First-principles data

Cr2MoO7 (Cm, No. 8), (110) surface by DFT (r2SCAN) -> surface energy 0.37 J/m2
V12Cu3Ga5N4 (R3), (01-12) surface by DFT (r2SCAN) -> surface energy 2.50 J/m2
monoclinic thallium gallium diselenide, (111) surface by r2SCAN+rVV10 (remark: perhaps lowered by a distortion) -> surface energy 0.35 J/m2
yttrium carbodiimide (Y2(CN2)3) (R-3c, No. 167), (01-12) surface by DFT (r2SCAN) -> surface energy 0.54 J/m2
NiGa (P213, No. 198), (210) surface, ISPIN = 1 by DFT-PBEsol -> surface energy 1.69 J/m2
Ti3BO (Cmcm), (130) surface by DFT-PBEsol -> surface energy 2.15 J/m2
Fe4Rh3Ir9 (P4/mmm, No. 123), (113) surface by DFT (r2SCAN) -> surface energy 3.00 J/m2
Rb3AsTeSeS2 (Pnma, No. 62), (111) surface by DFT (r2SCAN) -> surface energy 0.19 J/m2
MgSiN2 (R-3m), (10-14) surface by DFT (r2SCAN) -> surface energy 1.12 J/m2
AgCu2AsS4 (I-42m, No. 121), (001) surface by r2SCAN+rVV10 (remark: may be polar) -> surface energy 0.73 J/m2
Na2CdOF2 (I4/mmm, No. 139), (001) surface by r2SCAN+rVV10 -> surface energy 0.44 J/m2
C30H10O2N10S12 (P-1, No. 2), (100) surface by r2SCAN+rVV10 -> surface energy 0.16 J/m2
Sc2TiN3 (I4/mmm), (110) surface by DFT (r2SCAN) -> surface energy 1.32 J/m2
GaSe (P42/ncm), (100) surface by r2SCAN+rVV10 -> surface energy 0.27 J/m2
CaY5Ni2N6 (P4mm, No. 99), (001) surface by DFT-PBEsol -> surface energy 1.22 J/m2
BaSc2Se4 (P2/m, No. 10), (001) surface by DFT (r2SCAN) -> surface energy 0.50 J/m2